Within r²SCAN, Ga-substituted 3C-SiC (F-43m) at a doping level of 1.5×10²¹ atoms/cm³ (3.12% of C lattice positions) (periodic array of neutral dopants, at the undoped r2SCAN lattice, no spin-orbit coupling) (remark: not checked against measurements; the valence band edge is ill-defined) is found to have a calculated mean energy of the minority-spin Ga p level in the gap (above the valence band edge) of 1.02 eV, a calculated bottom of the minority-spin Ga p level in the gap (above the valence band edge) of 0.69 eV, a calculated top of the minority-spin Ga p level in the gap (above the valence band edge) of 1.28 eV, a filling of the minority-spin Ga p level in the gap of 67 % and a share on Ga of the minority-spin Ga p level in the gap of 30 %.